Simulation summary

Zn4SeTe3 in No. 65
functional: DFT (r2SCAN)
formation enthalpy: -0.28 eV atom⁻¹

LiYPtSi in No. 216
functional: MS2
formation enthalpy: -0.74 eV atom⁻¹

In4Bi in No. 164, uniaxial strain ∥ [1-100]: +0.8%
functional: hybrid DFT (HSE06)
mean atomic volume: 28.1 A^3/atom

Ti2WNi in Fm-3m
functional: EAM (force field)
mean atomic volume: 15.8 A^3/atom